DFT results

MnCo2InC (space group P4/mmm) / r2SCAN meta-GGA / reflectance (450 nm) 40 % / reflectance (550 nm) 46 % / reflectance (633 nm) 47 % / reflectance (650 nm) 48 %
Y2FeNi9 intermetallic (space group Cmmm) / r2SCAN meta-GGA / shear modulus 75.8 GPa / Young's modulus 196 GPa / Poisson ratio 0.30 / density 7.85 g/cm³ / hydrostatic bulk modulus 159 GPa / universal anisotropy index 0.10
Sr2CrO3Br (space group P4/nmm) / r2SCAN+U+rVV10 / net moment 0.00 μB/atom
calcium copper antimonide CaCuSb (space group P6_3/mmc) / r2SCAN meta-GGA / field gradient Vzz (Ca) -0.15 ×10²¹ V/m² / field gradient's asymmetry (Ca) 0.00 / quadrupole coupling size (Ca) 0.148 MHz / highest NQR line (Ca) 0.032 MHz / field gradient Vzz (Cu) 7.25 ×10²¹ V/m² / field gradient's asymmetry (Cu) 0.00